Calculated properties

HfTi₃O₈ in C222 by DFT (PBEsol) => volume 12.0 Å³/atom